formula & system & method & remark & O K-edge σ_abs at peak 1 of 2 [Mb] & oxygen K-edge photoabsorption cross section at peak 2 of 2 [Mb] \\
\hline
amorphous InGaZnO4 & O atom (of a hydroxyl; neighbours Zn at 1.94 Å (which has 4 O), In at 2.15 Å (5 O), In at 2.30 Å (5 O); H at 1.016 Å; 1.02 Å from the defect) at interstitial H (charge +1; as a hydroxyl; nearest metals In at 2.5 Å, Ga at 2.5 Å, Zn at 2.5 Å, In at 2.5 Å and In at 3.0 Å), 1 eV broadening, energy scale calibrated to ZnO's measured peak & r²SCAN with a full core hole & not checked against measurements; a learned potential made the glass & 1.06 & 1.17 \\